DFT results

| formula | space group | case | method | result |
|---|---|---|---|---|
| hexagonal NbWAlC | No. 187 | neutral W vacancy defect (VW), 32-atom cell | DFT (LDA) | N(E) within ~0.4 eV of E_F 0.372 states/eV per atom |
| trigonal TaW3S6Te2 | No. 156 | Te-site Cl (ClTe) (next to 3 Ta), 1 in 6 | r2SCAN+D3(BJ) | N(E) within ~0.4 eV of E_F 0.158 states/eV per atom |
| trigonal Ga2AlPSb2 | No. 156 | - | DFT-r2SCAN | N(E) within ~0.4 eV of E_F 0.043 states/eV per atom |
| Hf3ZrN2 | Amm2 | - | WC | N(E) within ~0.4 eV of E_F 0.445 states/eV per atom |
| trigonal Ti2SSe2Te | No. 164 | Se-site P (PSe) (site 1 of 2), 8.33% P | PBE+D3(BJ) | N(E) within ~0.4 eV of E_F 0.585 states/eV per atom |
| tetragonal LiBe2PbGe | No. 129 | Ge-site Si (SiGe), 1 in 6 | WC | N(E) within ~0.4 eV of E_F 0.182 states/eV per atom |
| hexagonal NbMoCo6 | No. 187 | Co-site Pt (PtCo) (site 2 of 2), 1 in 18 | DFT-PBEsol | N(E) within ~0.4 eV of E_F 0.927 states/eV per atom; DOS spin polarization near E_F -4.41 %; net spin magnetisation per cell 3.863 μ_B; largest single-site spin moment (m_max) 0.320 μ_B |
| triclinic W12TaMo | No. 2 | - | DFT-r2SCAN | N(E) within ~0.4 eV of E_F 0.388 states/eV per atom; enthalpy of mixing ΔH_mix from the C2/m end members W6Mo and W6Ta -11.69 meV/atom |